DFT results

Formula	Space group	System	Theory	Calculated band gap [eV]	experiment
Li2NaInCl6	#146	-1.6% biaxial strain parallel to (10-10)	GW (G₀W₀@HSE06)	6.83	-
CuBiS2	#166	-	LDA	0.70	CuBiS2 (Pnma): band gap = 1.65 eV (approximate value)
TiSb2O6F2	#147	-	HSE06+D3	4.56	-
Zn3PI3	#6	uniaxial [100] strain of -3.6%, laterally clamped	LDA	1.80	-
InGaSSe2	#9	-	vdW-DF3-opt1	0.91	-
CuCdAlS3	#8	biaxially strained by +2% in the (001) plane, cell otherwise fixed	PBEsol+U	1.13	-
CsRbAuSb	P21/m	-	LDA (VWN)	0.86	-
α-zinc chloride	-	-	HSE06	5.47	-